First-principles data

wurtzite ZnO [P63mc], interstitial N, charge +2, spin 1/2, about Cs symmetry, nucleus: Zn with 3 O at 1.89 to 1.96 Å and 1 N at 1.97 Å, 1.97 Å from the atom with the most spin by DFT-HSE06 (remark: this charge is never the stable one; the isotropic part lacks core polarization) → ⁶⁷Zn A-tensor principal value closest to zero -12.2 MHz, middle ⁶⁷Zn A-tensor principal value (ordered by magnitude) -14.0 MHz, ⁶⁷Zn HFC tensor eigenvalue of greatest magnitude -14.5 MHz
IGZO [#10], Sn substituting for In next to a Ga vacancy, Ga and Zn ordered in rows, charge -1, spin 1/2, on the In site with 6 O at a mean 2.19 Å, about C1 symmetry, nucleus: Zn with 4 O at 1.94 to 2.00 Å, 1.97 Å from the atom with the most spin by DFT-HSE06 (remark: the isotropic part lacks core polarization) → ⁶⁷Zn A-tensor principal value closest to zero -14.7 MHz, middle ⁶⁷Zn A-tensor principal value (ordered by magnitude) -17.4 MHz, ⁶⁷Zn HFC tensor eigenvalue of greatest magnitude -21.5 MHz